Computed values

HSE06 run on TlCdF₂Cl (P4mm), neutral point defect Hᵢ, 30-atom cell finished: computed width of the largest electronic gap close to EF = 3.342 eV, computed ε(lowest unoccupied) − ε(highest occupied) = 0.000 eV